First-principles data

Within LDA, ordered Sn0.25Ge0.125Si0.625 (space group Cmm2, orthorhombic) is found to have a volume of 22.8 Å³/atom.
MnGa2S4 (space group I-4) (-1.5% biaxial strain in the (001) plane) was studied in HSE06, where its strain normal to the (001) plane equals 1.634 %.
Within PBEsol, Fe2Pd3Ni (space group C2/m) is found to have a magnetic moment of 1.28 μB/atom.
Within HSE06, Ni3AgAu2In6 (space group R-3) (+4.5% biaxial strain in the (0001) plane, other dimensions held) is found to have a density of states within about 0.4 eV of the Fermi level of 0.388 states/eV per atom, an energy relative to the unstrained cell of 41.75 meV/atom and a mean in-plane stress, positive in tension of 6.537 GPa.
La3P2S (space group C2/m, monoclinic) was studied in SevenNet-0 (machine-learned potential), where its volume equals 27.1 Å³/atom.
Within AM05, InMg3Ge8 (space group R-3m, rhombohedral) is found to have a density of states within about 0.4 eV of the Fermi level of 0.265 states/eV per atom.
MgHg2Se3 (space group Cmc21) was studied in PBEsol, where its shear modulus (Hill average) equals 13.74 GPa, its Young's modulus (Hill average) equals 37.71 GPa, its highest zone-centre vibration of the computed cell equals 274.7 cm⁻¹, its Poisson's ratio (Hill average) equals 0.372, its longitudinal speed of sound in a polycrystal equals 3.205 km/s and its transverse speed of sound in a polycrystal equals 1.446 km/s.
Within SCAN, Al9LaSr2 (space group R-3m, rhombohedral) (remark: doubtful: it includes the strain energy of another functional's geometry) is found to have a formation energy of -0.30 eV/atom.
Within r2SCAN+D3(BJ)-ATM, ordered Sn0.5Si0.5O2 (space group Pnc2, orthorhombic) is found to have a formation energy of -2.28 eV/atom.
strontium superoxide (space group P2/m, monoclinic) was studied in LDA, where its volume equals 13.5 Å³/atom.
Si3CSn2 (space group Imm2, orthorhombic) ((100)-plane biaxial strain: +1.5%) was studied in r2SCAN, where its longest distance from C to its first shell of neighbours equals 2.327 Å and its strain normal to the (100) plane equals -1.234 %.
Within vdW-DF, Pb2Zn2Se3Te (space group C2) is found to have a volume of 35.0 Å³/atom.